DFT results

## Sc2HfNiIr2Al3 (Amm2)
r²SCAN results
Bader partial charge averaged over Sc sites: 1.60 e
Bader partial charge averaged over Hf sites: 1.68 e
Bader partial charge averaged over Ni sites: -3.12 e
Bader partial charge averaged over Ir sites: -2.97 e
Bader partial charge averaged over Al sites: 1.39 e

## Cs2PdI2Cl4 (I4/mmm)
r2SCAN+rVV10 results
Bader partial charge averaged over Cs sites: 0.87 e
Bader partial charge averaged over Pd sites: 0.69 e
Bader partial charge averaged over I sites: -0.09 e
Bader partial charge averaged over Cl sites: -0.56 e

## FrLiMnS2 (I-4m2)
r2SCAN+rVV10 results
Bader partial charge averaged over Fr sites: 0.81 e
Bader partial charge averaged over Li sites: 0.87 e
Bader partial charge averaged over Mn sites: 1.12 e
Bader partial charge averaged over S sites: -1.40 e

## GaSn (Pmmn)
r²SCAN results
Bader partial charge averaged over Ga sites: -0.09 e
Bader partial charge averaged over Sn sites: 0.09 e

## Sc14HfNb (Amm2)
r²SCAN results
Bader partial charge averaged over Sc sites: 0.44 e
Bader partial charge averaged over Hf sites: -2.10 e
Bader partial charge averaged over Nb sites: -3.10 e

## MgVI6 (R-3m)
r2SCAN+U+rVV10 results
Bader partial charge averaged over Mg sites: 1.67 e
Bader partial charge averaged over V sites: 1.50 e
Bader partial charge averaged over I sites: -0.53 e

## Na3AgS2 (Ibam)
r²SCAN results
Bader partial charge averaged over Na sites: 0.84 e
Bader partial charge averaged over Ag sites: 0.18 e
Bader partial charge averaged over S sites: -1.35 e

## LaCuAl5 (P4/mmm)
r²SCAN results
Bader partial charge averaged over La sites: 0.88 e
Bader partial charge averaged over Cu sites: -2.19 e
Bader partial charge averaged over Al sites: 0.26 e

## Mg2Cu9In (R-3m)
r²SCAN results
Bader partial charge averaged over Mg sites: 1.57 e
Bader partial charge averaged over Cu sites: -0.40 e
Bader partial charge averaged over In sites: 0.48 e

## BaZn2V2O8 (P-3)
r²SCAN results
Bader partial charge averaged over Ba sites: 1.71 e
Bader partial charge averaged over Zn sites: 1.39 e
Bader partial charge averaged over V sites: 2.27 e
Bader partial charge averaged over O sites: -1.13 e

## CsRb2ThI8 (P2/m)
r2SCAN+rVV10 results
Bader partial charge averaged over Cs sites: 0.86 e
Bader partial charge averaged over Rb sites: 0.83 e
Bader partial charge averaged over Th sites: 2.23 e
Bader partial charge averaged over I sites: -0.59 e

## CaGa2Sb2 (R-3m)
r2SCAN+rVV10 results
Bader partial charge averaged over Ca sites: 1.41 e
Bader partial charge averaged over Ga sites: 0.31 e
Bader partial charge averaged over Sb sites: -1.02 e

## Ca3PtO6 (R-3)
r²SCAN results
Bader partial charge averaged over Ca sites: 1.59 e
Bader partial charge averaged over Pt sites: 1.98 e
Bader partial charge averaged over O sites: -1.13 e

## Tl3Ca2PaS6 (C2/m)
r2SCAN+rVV10 results
Bader partial charge averaged over Tl sites: 0.61 e
Bader partial charge averaged over Ca sites: 1.52 e
Bader partial charge averaged over Pa sites: 2.33 e
Bader partial charge averaged over S sites: -1.20 e

## BaSbF5 (Pbcm)
r²SCAN results
Bader partial charge averaged over Ba sites: 1.76 e
Bader partial charge averaged over Sb sites: 2.21 e
Bader partial charge averaged over F sites: -0.80 e

## CsCuUS3 (Cmcm)
r2SCAN+rVV10 results
Bader partial charge averaged over Cs sites: 0.82 e
Bader partial charge averaged over Cu sites: 0.46 e
Bader partial charge averaged over U sites: 2.07 e
Bader partial charge averaged over S sites: -1.11 e

## Y2Ni4InGa3 (P-4m2)
r²SCAN results
Bader partial charge averaged over Y sites: 1.76 e
Bader partial charge averaged over Ni sites: -0.71 e
Bader partial charge averaged over In sites: 0.00 e
Bader partial charge averaged over Ga sites: -0.23 e

## Ba12Rh2Ag5 (C2/m)
r²SCAN results
Bader partial charge averaged over Ba sites: 0.96 e
Bader partial charge averaged over Rh sites: -1.80 e
Bader partial charge averaged over Ag sites: -1.58 e

## AuSn4As2 (P-1)
r2SCAN+rVV10 results
Bader partial charge averaged over Au sites: -0.86 e
Bader partial charge averaged over Sn sites: 0.57 e
Bader partial charge averaged over As sites: -0.70 e

## BaCaSnSb2 (Cmc21)
r2SCAN+rVV10 results
Bader partial charge averaged over Ba sites: 1.31 e
Bader partial charge averaged over Ca sites: 1.41 e
Bader partial charge averaged over Sn sites: 0.02 e
Bader partial charge averaged over Sb sites: -1.37 e

## Ta3AlC (Cmcm)
r²SCAN results
Bader partial charge averaged over Ta sites: 0.78 e
Bader partial charge averaged over Al sites: -0.31 e
Bader partial charge averaged over C sites: -2.04 e

## Zn6Sb (P4/mmm)
r²SCAN results
Bader partial charge averaged over Zn sites: 0.06 e
Bader partial charge averaged over Sb sites: -0.38 e

## CuMnPu2O8 (Cmmm)
r2SCAN+U results
Bader partial charge averaged over Cu sites: 1.31 e
Bader partial charge averaged over Mn sites: 2.00 e
Bader partial charge averaged over Pu sites: 2.64 e
Bader partial charge averaged over O sites: -1.07 e

## Y3Au4In2 (Amm2)
r²SCAN results
Bader partial charge averaged over Y sites: 1.77 e
Bader partial charge averaged over Au sites: -1.36 e
Bader partial charge averaged over In sites: 0.06 e